Calculated properties

| Crystal | Space group | System | Method | Result |
|---|---|---|---|---|
| TiV2Mo | Immm | (0 0 1) surface plane | r2SCAN+rVV10 | γ_surf 2.66 J m-2 |
| LaRh3Pb2 | P6/mmm | - | r²SCAN | net magnetic moment μ 0.00 μ_B/atom |